[DD-r2SCANH with spin-orbit coupling] Ag₃PS₄ (silver thiophosphate) (Pmn2₁, #31): excess of the least direct gap over the band gap by DD-r2SCANH = 0.00 eV